Calculated properties

Compound; Space group; System; Theory; Remark; Substitution energy [eV]
Ba2RuFeO6; Fm-3m; F_O center, 1 in every 24 substituted; r²SCAN; "not the ground state; doubtful"; -2.03
HfB2; P-3m1; Al substituting for B, 1 in 36; HSE; -; 3.85
cubic Hf3N4; I-43d; Bi_Hf center, 1 in every 12 substituted; HSE; doubtful: it includes the strain energy of another functional's geometry; 8.84
Ba2IrO4; I4/mmm; Lu_Ba center, 1 in every 10 substituted; HSE; -; -1.74
SrMg2CrN4; Pmn21; S substituting for N (site 1 of 3), 1 in 16; r²SCAN+rVV10; -; -0.57
wolframite NiWO4; -; Au_Ni center, 1 in every 4 substituted; GGA-PBEsol; not the ground state; 3.10
AgNCO; P2_1/m; Ge_N center, 1 in every 8 substituted; PET-OMat-S+D3(BJ) (machine-learned potential); -; 2.39
Ba2Ga3Si; Fmmm; In_Si center, 1 in every 4 substituted; r²SCAN+SOC; doubtful: it includes the strain energy of another functional's geometry; 0.24
Li4TeO5; P-1; S substituting for O (site 5 of 5), 1 in 20; r²SCAN+rVV10; -; 3.55
cubic Sc2O3; Ia-3; H substituting for O, 1 in 24; GGA-PBEsol; -; 5.84
HfGa2-type TiAl2; -; W_Ti center, 1 in every 8 substituted; GGA-PBEsol; -; 1.37
Rb2Ag2ZrS2Se2; C2; Ti_Zr center, 1 in every 4 substituted; HSE; doubtful: it includes the strain energy of another functional's geometry; 0.45